Cr diffusion along the Σ9 (221)[1-10] symmetric tilt grain boundary in fcc Au by r²SCAN (remark: this method missed its lab check) => energy penalty for substitutional occupancy by Cr relative to its most stable state there 0.00 eV, energy of substitutional Cr paired with an Au-site vacancy, relative to the lowest-energy Cr state there 0.41 eV, energy of the Cr interstitial/interstitialcy relative to the lowest-energy Cr configuration there 0.76 eV